When V2CrCo [P4/mmm] is calculated with DFT (PBEsol), the density of states within about 0.4 eV of the Fermi level is 1.014 states/eV per atom, the spin polarisation near the Fermi level is 16.39 % and the largest spin moment on one atom is 0.750 μB. When L12 ZrPt3 is calculated with DFT (PBEsol), the density of states within about 0.4 eV of the Fermi level is 0.289 states/eV per atom. We ran rev-vdW-DF2 on a neutral missing scandium atom in Sc2SbBi [R-3m] (28-atom cell) and found that its density of states within about 0.4 eV of the Fermi level is 0.344 states/eV per atom. When PdCu2Ag6 [Immm] is calculated with DFT (PBEsol), the density of states within about 0.4 eV of the Fermi level is 0.272 states/eV per atom and the energy of mixing from PdCu8 and PdAg8 in the I4/mmm structure is 56.17 meV/atom. We ran BEEF-vdW on a neutral Zr-on-Mo antisite (14-fold site) in ZrTa5Mo6 [C2/m] (24-atom cell) and found that its density of states within about 0.4 eV of the Fermi level is 0.945 states/eV per atom. We ran HISS on the Ca-Pd-In compound CaPdIn5 [P4/mmm] and found that its density of states within about 0.4 eV of the Fermi level is 0.282 states/eV per atom. We ran HSE06+D3(BJ) on bismuth substituting for tellurium (next to 1 Mo and 2 Nb) in NbMo3Se6Te2 [P1] (1 in 4) (remark: doubtful: the average over energy may be far from the value at the Fermi level itself, and can even change the other way) and found that its density of states within about 0.4 eV of the Fermi level is 0.132 states/eV per atom. We ran rSCAN on a neutral missing gold atom in lanthanum gold antimonide (La2AuSb4) [P-4m2] (28-atom cell) and found that its density of states within about 0.4 eV of the Fermi level is 0.442 states/eV per atom. We ran DFT (PBEsol) on Rb2NiBr4Cl2 [I4/mmm] and found that its density of states within about 0.4 eV of the Fermi level is 0.300 states/eV per atom. When arsenic substituting for silicon in yttrium gold silicide (YAu2Si2) [I4/mmm] (1 in 10) is calculated with DFT (PBEsol), the density of states within about 0.4 eV of the Fermi level is 0.251 states/eV per atom. We ran hybrid DFT (HSE06) on gallium substituting for zinc (site 1 of 4) in Ir-Co-Zn compound IrCoZn6 [Pmm2] (1 in 24) and found that its density of states within about 0.4 eV of the Fermi level is 0.326 states/eV per atom. We ran r2SCAN+SOC on a neutral In vacancy in Ti3Ir4In [P4/mmm] (32-atom cell) and found that its density of states within about 0.4 eV of the Fermi level is 0.554 states/eV per atom. We ran DFT-LDA on Al substituting for Zn in Zr3IrRhAuZn3 [P3] (1 in 9) and found that its density of states within about 0.4 eV of the Fermi level is 0.597 states/eV per atom. We ran DFT (r2SCAN) on sodium manganese titanium sulfide (Na2MnTiS4) [P2/m] and found that its density of states within about 0.4 eV of the Fermi level is 0.249 states/eV per atom and its largest spin moment on one atom is 4.287 μB. We ran hybrid DFT (HSE06) on Ge substituting for Si in Zr5Si3 [P-31m] (1 in 18) and found that its density of states within about 0.4 eV of the Fermi level is 0.366 states/eV per atom. We ran DFT (r2SCAN) on a neutral Al interstitial in Fe2CoAl4 [I4/mmm] (28-atom cell) (remark: doubtful: the average over energy may be far from the value at the Fermi level itself, and can even change the other way) and found that its density of states within about 0.4 eV of the Fermi level is 0.548 states/eV per atom. We ran HSE12s on hafnium gallium carbide (Hf10Ga6C) [P-31m] and found that its density of states within about 0.4 eV of the Fermi level is 0.528 states/eV per atom. When lithium substituting for palladium (next to 10 Pd and 2 Sn) in Pd-Sn compound Pd5Sn [R32] (1 in 20) is calculated with HISS, the density of states within about 0.4 eV of the Fermi level is 0.349 states/eV per atom. We ran DFT (PBEsol) on a neutral Si vacancy in ZrCuSiP [P4/nmm] (32-atom cell) (remark: doubtful) and found that its density of states within about 0.4 eV of the Fermi level is 0.223 states/eV per atom. When a neutral Mo vacancy (next to 4 Mo and 4 Nb) in Nb7Mo5 [Cmmm] (24-atom cell) is calculated with r2SCAN+rVV10, the density of states within about 0.4 eV of the Fermi level is 0.910 states/eV per atom. We ran DFT (r2SCAN) on antimony substituting for platinum (11-fold site) in diplatinum silicide [P31m] (1 in 18) and found that its density of states within about 0.4 eV of the Fermi level is 0.202 states/eV per atom. We ran DFT (r2SCAN) on zirconium substituting for calcium (next to 4 Au and 3 Pt) in Ca-Pt-Au compound Ca2PtAu [Amm2] (1 in 12) and found that its density of states within about 0.4 eV of the Fermi level is 0.434 states/eV per atom. We ran SCAN+rVV10 on chlorine substituting for sulfur in rocksalt lutetium monosulfide (25% Cl) and found that its density of states within about 0.4 eV of the Fermi level is 0.443 states/eV per atom. We ran DFT (PBEsol) on Cu substituting for Ni (site 2 of 2) in Ni3GeS2Se2 [C2] (1 in 12) and found that its density of states within about 0.4 eV of the Fermi level is 0.726 states/eV per atom.